Simulation summary

crystal, space group, case, method, remark, theoretical band gap [eV], measured
alpha′-Ga₂S₃, Cc, -, HSE03, -, 2.76, band gap = 3.2 eV
LaTiPt₂Zn(100), I4̄m2, 8.1 Å thin film, r²SCAN, -, 0.00, -
MgPb₄S₄Se(100), Imm2, 4.1 Å thin film, revTPSS, -, 1.95, -
KMnCl3, P4/mbm, -, r²SCAN, not the ground state, 2.38, -